Computed values

Experimentally, Si0.5Ge0.5 (alloy, amorphous) has an optical gap of 1.43 eV (film, hydrogenated a-Si,Ge:H, about 50 at.% Ge, magnetron sputtered, Tauc plot). Within HSE06, zinc-blende Si0.5Ge0.5 ([110] axis strained uniaxially by +1.5%) is found to have a calculated VBM–CBM gap of 0.96 eV.